Calculated properties

[rigid-ion Morse (force field)] Li2ZnSiO4 (lithium zinc orthosilicate) (C2/m): G_VRH = 78.83 GPa, modulus of elasticity (Hill average) = 201.9 GPa, Hill-averaged Poisson ratio = 0.281, longitudinal wave velocity of the polycrystalline aggregate = 7.797 km/s, polycrystalline transverse sound velocity = 4.304 km/s, Debye temperature (elastic) = 703.6 K
[SevenNet-0 (machine-learned potential)] Sr2Pd4ZnSi3 (P-4m2): G_VRH = 20.96 GPa, modulus of elasticity (Hill average) = 58.49 GPa, elastic constant C11 = 122.0 GPa, elastic constant C12 = 65.20 GPa, elastic constant C13 = 86.06 GPa, elastic constant C33 = 128.0 GPa
[DFT (r2SCAN)] La6Co2Mn (P-31m): G_VRH = 6.34 GPa, modulus of elasticity (Hill average) = 17.56 GPa, elastic constant C11 = 49.49 GPa, elastic constant C12 = 29.27 GPa, elastic constant C13 = 15.48 GPa, elastic constant C33 = 26.91 GPa
[DFT (r2SCAN)] K5PtCuO2 (P4/mmm), at the lattice parameters of K5PtAuO2: G_VRH = 13.39 GPa, modulus of elasticity (Hill average) = 34.20 GPa, elastic constant C11 = 53.27 GPa, elastic constant C12 = 5.86 GPa, elastic constant C13 = 8.95 GPa, elastic constant C33 = 81.20 GPa